At the r2SCAN+rVV10 + harmonic transition-state theory on rescaled r2SCAN geometries and vibrations level, O_i migration in Ru (P6_3/mmc) (along the fastest direction [001], p(O2) = 1 bar, assuming a dilute solution and no compound formation) (remark: the same calculation in r2SCAN missed its lab check on diffusivities; reaching this path from the most stable site may cost more) shows a common logarithm of the permeability coefficient in atoms per metre per second at 100 °C of -13.4, a common logarithm of the permeability coefficient in atoms per metre per second at 400 °C of 0.4 and a common logarithm of the permeability coefficient in atoms per metre per second at 800 °C of 6.8.
At the RPBE + harmonic transition-state theory level, Cl migration by the interstitial mechanism in Ni (Fm-3m) (ferromagnetic, under 1 bar each of HCl and H2, as if the solution stayed dilute and no compound formed) (remark: not checked against measurements) shows a common logarithm of the permeability coefficient in atoms per metre per second at 100 °C of -64.8, a common logarithm of the permeability coefficient in atoms per metre per second at 400 °C of -28.3 and a common logarithm of the permeability coefficient in atoms per metre per second at 800 °C of -11.2.
At the PBEsol + harmonic transition-state theory on rescaled r2SCAN geometries and vibrations level, O_i migration in RuAl (Pm-3m) (exposed to O2 at 1 bar, extrapolated from infinite dilution, ignoring compound formation) (remark: not checked against measurements; beyond the dilute limit, so only a formal value) shows a common logarithm of the permeability coefficient in atoms per metre per second at 100 °C of 8.0, a common logarithm of the permeability coefficient in atoms per metre per second at 400 °C of 12.5 and a common logarithm of the permeability coefficient in atoms per metre per second at 800 °C of 14.7.
At the RPBE + harmonic transition-state theory on rescaled r2SCAN geometries and vibrations level, P_i migration in Rh (Fm-3m) (exposed to P2 at 1 bar, extrapolated from infinite dilution, ignoring compound formation) (remark: not checked against measurements; the small cell strains the saddle, raising its energy) shows a common logarithm of the permeability coefficient in atoms per metre per second at 100 °C of -8.0, a common logarithm of the permeability coefficient in atoms per metre per second at 400 °C of 3.4 and a common logarithm of the permeability coefficient in atoms per metre per second at 800 °C of 8.7.
At the r2SCAN + harmonic transition-state theory level, F_i migration in Cu (Fm-3m) (exposed to F2 at 1 bar, extrapolated from infinite dilution, ignoring compound formation) (remark: not checked against measurements) shows a common logarithm of the permeability coefficient in atoms per metre per second at 100 °C of 12.5, a common logarithm of the permeability coefficient in atoms per metre per second at 400 °C of 15.1 and a common logarithm of the permeability coefficient in atoms per metre per second at 800 °C of 16.3.
At the r2SCAN+rVV10 + harmonic transition-state theory on rescaled r2SCAN geometries and vibrations level, B_i migration in NiAl (Pm-3m) (B2H6 and H2 partial pressures of 1 bar each, dilute-solution approximation, compound formation neglected) (remark: not checked against measurements; one hop wasn't confirmed by a DFT saddle, so a barrier may be higher; a lower path may have been missed) shows a common logarithm of the permeability coefficient in atoms per metre per second at 100 °C of -14.2, a common logarithm of the permeability coefficient in atoms per metre per second at 400 °C of 4.2 and a common logarithm of the permeability coefficient in atoms per metre per second at 800 °C of 12.8.
According to RPBE + harmonic transition-state theory on rescaled r2SCAN geometries and vibrations, H_i migration in PtAl2 (Fm-3m) (without tunneling correction, p(H2) = 1 bar, dilute limit assumed, compound formation ignored) (remark: not checked against measurements; the saddle has a very soft mode, so its vibrations are rough) has a common logarithm of the permeability coefficient in atoms per metre per second at 100 °C of 6.3, a common logarithm of the permeability coefficient in atoms per metre per second at 400 °C of 12.3 and a common logarithm of the permeability coefficient in atoms per metre per second at 800 °C of 15.2.
At the RPBE + harmonic transition-state theory on rescaled r2SCAN geometries and vibrations level, N_i migration in Hf (P6_3/mmc) (approximately isotropic, value for the fastest direction, N2 gas at 1 bar, hypothetical dilute solid solution with no compound phases) (remark: the same calculation in r2SCAN missed its lab check on diffusivities; beyond the dilute limit, so only a formal value) shows a common logarithm of the permeability coefficient in atoms per metre per second at 100 °C of 30.7, a common logarithm of the permeability coefficient in atoms per metre per second at 400 °C of 25.1 and a common logarithm of the permeability coefficient in atoms per metre per second at 800 °C of 22.6.
According to r2SCAN + harmonic transition-state theory, H migration by the interstitial mechanism in CuAl2 (I4/mcm) (no tunneling, in the fastest direction, along [001], under 1 bar of H2, as if the solution stayed dilute and no compound formed) (remark: not checked against measurements; in at least one functional the barrier is too small to resolve; rough, as the barrier is comparable to kT) has a common logarithm of the permeability coefficient in atoms per metre per second at 100 °C of 12.4, a common logarithm of the permeability coefficient in atoms per metre per second at 400 °C of 15.1 and a common logarithm of the permeability coefficient in atoms per metre per second at 800 °C of 16.4.
At the r2SCAN + harmonic transition-state theory level, F_i migration in Ta (Im-3m) (exposed to F2 at 1 bar, extrapolated from infinite dilution, ignoring compound formation) (remark: not checked against measurements; beyond the dilute limit, so only a formal value) shows a common logarithm of the permeability coefficient in atoms per metre per second at 100 °C of 36.0, a common logarithm of the permeability coefficient in atoms per metre per second at 400 °C of 28.0 and a common logarithm of the permeability coefficient in atoms per metre per second at 800 °C of 24.3.
At the r2SCAN + harmonic transition-state theory level, H_i migration in TaB2 (P6/mmm) (over-barrier hopping only, fastest axis, (001) in-plane, in H2 at 1 bar, treated as a dilute solid solution with no compound precipitating) (remark: not checked against measurements; the real crystal is probably full of vacancies, unlike this ideal one) shows a common logarithm of the permeability coefficient in atoms per metre per second at 100 °C of -23.5, a common logarithm of the permeability coefficient in atoms per metre per second at 400 °C of -4.6 and a common logarithm of the permeability coefficient in atoms per metre per second at 800 °C of 4.2.
At the RPBE + harmonic transition-state theory on rescaled r2SCAN geometries and vibrations level, H migration by the interstitial mechanism in ZrSi2 (Cmcm) (no tunneling, in the fastest direction, along [100], under 1 bar of H2, as if the solution stayed dilute and no compound formed) (remark: not checked against measurements) shows a common logarithm of the permeability coefficient in atoms per metre per second at 100 °C of 0.7, a common logarithm of the permeability coefficient in atoms per metre per second at 400 °C of 9.0 and a common logarithm of the permeability coefficient in atoms per metre per second at 800 °C of 12.9.
According to r2SCAN + harmonic transition-state theory, P_i migration in IrAl (Pm-3m) (exposed to P2 at 1 bar, extrapolated from infinite dilution, ignoring compound formation) (remark: not checked against measurements; the real crystal is probably full of vacancies, unlike this ideal one; the small cell strains the interstitial, raising its energy; the small cell strains the saddle, raising its energy) has a common logarithm of the permeability coefficient in atoms per metre per second at 100 °C of -72.6, a common logarithm of the permeability coefficient in atoms per metre per second at 400 °C of -32.4 and a common logarithm of the permeability coefficient in atoms per metre per second at 800 °C of -13.7.
According to PBEsol + harmonic transition-state theory on rescaled r2SCAN geometries and vibrations, O migration by the interstitial mechanism in Mo3Si (Pm-3n) (under 1 bar of O2, as if the solution stayed dilute and no compound formed) (remark: not checked against measurements) has a common logarithm of the permeability coefficient in atoms per metre per second at 100 °C of -0.2, a common logarithm of the permeability coefficient in atoms per metre per second at 400 °C of 7.8 and a common logarithm of the permeability coefficient in atoms per metre per second at 800 °C of 11.6.
According to RPBE + harmonic transition-state theory on rescaled r2SCAN geometries and vibrations, O migration by the interstitial mechanism in WC (P-6m2) (in the fastest direction, along [001], under 1 bar of O2, as if the solution stayed dilute and no compound formed) (remark: not checked against measurements; a lower path may have been missed) has a common logarithm of the permeability coefficient in atoms per metre per second at 100 °C of -53.3, a common logarithm of the permeability coefficient in atoms per metre per second at 400 °C of -21.4 and a common logarithm of the permeability coefficient in atoms per metre per second at 800 °C of -6.6.
At the PBEsol + harmonic transition-state theory on rescaled r2SCAN geometries and vibrations level, B_i migration in TiSi2 (Fddd) (a shortest and c longest, fastest direction ∥ [010], B2H6 and H2 partial pressures of 1 bar each, dilute-solution approximation, neglecting compound formation) (remark: not checked against measurements; beyond the dilute limit, so only a formal value) shows a common logarithm of the permeability coefficient in atoms per metre per second at 100 °C of -2.4, a common logarithm of the permeability coefficient in atoms per metre per second at 400 °C of 11.1 and a common logarithm of the permeability coefficient in atoms per metre per second at 800 °C of 17.5.
According to RPBE + harmonic transition-state theory on rescaled r2SCAN geometries and vibrations, N migration by the interstitial mechanism in Pd (Fm-3m) (under 1 bar each of NH3 and H2, as if the solution stayed dilute and no compound formed) (remark: the same calculation in r2SCAN missed its lab check on diffusivities; run without spin, though r2SCAN would give the crystal moments) has a common logarithm of the permeability coefficient in atoms per metre per second at 100 °C of -17.3, a common logarithm of the permeability coefficient in atoms per metre per second at 400 °C of 1.1 and a common logarithm of the permeability coefficient in atoms per metre per second at 800 °C of 9.8.
At the RPBE + harmonic transition-state theory on rescaled r2SCAN geometries and vibrations level, H_i migration in Ni3Al (Pm-3m) (without tunneling correction, p(H2) = 1 bar, dilute limit assumed, compound formation ignored) (remark: not checked against measurements; run without spin, though r2SCAN would give the crystal moments) shows a common logarithm of the permeability coefficient in atoms per metre per second at 800 °C of 16.0.
At the r2SCAN+rVV10 + harmonic transition-state theory on rescaled r2SCAN geometries and vibrations level, N_i migration in V (Im-3m) (NH3 and H2 partial pressures of 1 bar each, dilute-solution approximation, compound formation neglected) (remark: the same calculation in r2SCAN missed its lab check on diffusivities; run without spin, though r2SCAN would give the crystal moments; beyond the dilute limit, so only a formal value) shows a common logarithm of the permeability coefficient in atoms per metre per second at 100 °C of 40.4, a common logarithm of the permeability coefficient in atoms per metre per second at 400 °C of 33.0 and a common logarithm of the permeability coefficient in atoms per metre per second at 800 °C of 29.8.
At the r2SCAN+rVV10 + harmonic transition-state theory on rescaled r2SCAN geometries and vibrations level, C_i migration in Ti (P6_3/mmc) (fastest diffusion direction, in the (001) plane, p(CH4) = p(H2) = 1 bar, assuming a dilute solution and no compound formation) (remark: the same calculation in r2SCAN missed its lab check on diffusivities; beyond the dilute limit, so only a formal value) shows a common logarithm of the permeability coefficient in atoms per metre per second at 100 °C of 16.3, a common logarithm of the permeability coefficient in atoms per metre per second at 400 °C of 21.5 and a common logarithm of the permeability coefficient in atoms per metre per second at 800 °C of 24.2.